crystal & symmetry & functional & result & experimental value \\
\hline
SrSnSeO6 & P312 & r²SCAN & D_calc 5.137 g cm⁻³; average nearest-neighbor distance 1.921 Å; cell length a 5.155 Å; c-axis length 5.355 Å; average distance from the Se site to its 6 nearest neighbors 1.813 Å & - \\
tetragonal ordered MgInBr2.5Cl0.5 & I4/mmm & r²SCAN & D_calc 4.130 g cm⁻³; average nearest-neighbor distance 2.798 Å; cell length a 7.514 Å; c-axis length 10.16 Å; average nearest-neighbor distance around Cl (CN = 2) 2.458 Å; average nearest-neighbor distance around Br (CN = 2) 2.650 Å & - \\
hexagonal BaCdOTe & P63mc & r²SCAN & D_calc 5.737 g cm⁻³; average nearest-neighbor distance 2.437 Å; cell length a 4.454 Å; c-axis length 13.26 Å; average distance from the Te site to its 3 nearest neighbors 2.826 Å & - \\
cubic Dy4Ni4BiSb3 & P-43m & PBEsol & D_calc 9.699 g cm⁻³; average nearest-neighbor distance 2.710 Å; cell length a 6.298 Å; average distance from the Ni site to its 8 nearest neighbors 2.727 Å & - \\
monoclinic SrGeAs2O8 & C2/m & r²SCAN & D_calc 4.617 g cm⁻³; cell length a 7.983 Å; b-axis lattice constant 5.335 Å; c-axis length 7.415 Å; conventional-cell β 93.97 °; average distance from the Sr site to its 10 nearest neighbors 2.821 Å & - \\
beta-Sn & I41/amd & PBEsol & D_calc 7.326 g cm⁻³; average nearest-neighbor distance 3.011 Å; average nearest-neighbor distance around Sn (CN = 6) 3.071 Å & density 7.3 g/cm³ (A5, 298 K) \\
cubic Mg2PbO4 & Fd-3m & r²SCAN & D_calc 6.369 g cm⁻³; average nearest-neighbor distance 2.077 Å; cell length a 8.737 Å; average distance from the Mg site to its 6 nearest neighbors 2.084 Å & - \\
cubic CaYCd2 & Fm-3m & r²SCAN & D_calc 5.522 g cm⁻³; average nearest-neighbor distance 3.257 Å; cell length a 7.522 Å; average distance from the Cd site to its 8 nearest neighbors 3.257 Å & - \\